[LDA+SOC] tetragonal RaAgSF in P4/nmm (remark: doubtful: it includes the strain energy of another functional's geometry): formation energy = -2.09 eV per atom
[PET-OMAD-S (machine-learned potential)] tetragonal copper titanium telluride Cu4TiTe4 in I-42m: formation energy = -0.24 eV per atom
[GGA-PBEsol] D022 MoNi3 in I4/mmm: formation energy = -0.10 eV per atom
[optB86b-vdW] rhombohedral In2Al2PSb3 in R3m (remark: doubtful: it includes the strain energy of another functional's geometry): formation energy = -0.12 eV per atom
[GGA-PBEsol] tetragonal CaAgGa3 intermetallic in I-4m2: formation energy = -0.40 eV per atom
[SevenNet-l3i5 (machine-learned potential)] monoclinic ordered Sr0.25Ca0.75Ag2 in Cm: formation energy = -0.30 eV per atom
[r²SCAN] tetragonal MgZr2Sn intermetallic in P4/mmm: formation energy = -0.35 eV per atom
[AM05] cubic lanthanum copper germanide La2CuGe in Fm-3m: formation energy = -0.41 eV per atom
[r²SCAN+SOC] Ti2MoC2Si in P3m1: formation energy = -0.66 eV per atom
[HSE] tetragonal tantalum palladium germanide TaPdGe2 in P4/nmm: formation energy = -0.34 eV per atom
[r²SCAN] orthorhombic SnPb3S3Se in Pmmm: formation energy = -0.61 eV per atom
[optB88-vdW] monoclinic CdHg4Se2STe2 in Cm (remark: doubtful: it includes the strain energy of another functional's geometry): formation energy = -0.17 eV per atom
[r²SCAN-L] LuRhF6 in R-3: formation energy = -2.92 eV per atom
[r²SCAN] triclinic Mg5CdS2Se2Te2 in P1: formation energy = -1.26 eV per atom
[DFT-LDA] tetragonal silver indium tin selenide AgInSnSe4 in I-4: formation energy = -0.34 eV per atom
[optB88-vdW] monoclinic scandium sulfide Sc2S3 in P2_1/m (remark: doubtful: it includes the strain energy of another functional's geometry): formation energy = -2.14 eV per atom; vs expt.: Sc2S3 (Fddd): formation enthalpy = -1171.5 kJ/mol (298 K)